DFT results

We ran RPBE//r2SCAN+rVV10 on the reaction Al* + F* + H2(g) → AlH* + HF(g) at a top Al atom (originally bonded to 5 F) on amorphous AlF3 model (cell area 1.39 nm²) (remark: not checked against measurements; one site of one small amorphous model) and found that its reaction energy of the ligand's uptake is 1.54 eV.
When the reaction Al(NMe2)* + F* + HNMe2(g) → Al(NMe2)2* + HF(g) at a top Al atom (originally bonded to 2 O and 2 F) on amorphous Al2O3 with 7.2 F per nm² (1.11 nm² cell) is calculated with HSE06-D3(BJ)//r2SCAN+rVV10 (remark: not checked against measurements; a state may be metastable; one patch of a glass that a learned potential made; the surface is metastable, as it has a lower form), the reaction energy of the ligand's uptake is 1.14 eV.
We ran RPBE//r2SCAN+rVV10 on the reaction Hf* + Cl* + CH3OH(g) → Hf(OCH3)* + HCl(g) at a top Hf atom (originally bonded to 4 O and 3 Cl) on chlorine-terminated m-HfO2(-111) with a Cl surface density of 9.2 nm⁻² (cell area 1.31 nm²) (remark: not checked against measurements; includes the strain of a crowded layer; may include a rearrangement of the surface) and found that its reaction energy of the ligand's uptake is -0.24 eV.